Calculated properties

When tungsten at an interstitial site in rutile magnesium fluoride is calculated with DD-RSH-CAM, the closest tungsten–fluorine distance, charge state -1 is 2.27 angstrom and the closest tungsten–fluorine distance, charge state -2 is 2.25 angstrom.